Computed values

When HfZrSiGeO8 (space group I-4, no. 82) is calculated with DFT (r2SCAN) (remark: doubtful: it includes the strain energy of another functional's geometry), the energy of mixing from HfZrGe2O8 and HfZrSi2O8 in the I-4 structure is 4.585 meV/atom.